Calculated properties

Ni4Fe3Pt (I4/mmm) / MACE-MPA-0 (machine-learned potential) / vt (polycrystal): 3.055 km s⁻¹ / Debye characteristic temperature from elastic data: 443.6 K
manganese disulfide (Pa-3) / LDA (remark: doubtful: the average over energy may be far from the value at the Fermi level itself, and can even change the other way) / DOS near EF (about ±0.4 eV): 0.697 states/eV per atom
InAlS3 (R3c), (11-20) surface, 6.3 Å film / PBE / electron affinity (EA): 4.8 eV
ilmenite cadmium metastannate(0001) slab (R-3), 15.0 Å thick film / PBE+D3 (remark: doubtful: it includes the strain energy of another functional's geometry) / surface energy σ: 0.9 J m⁻²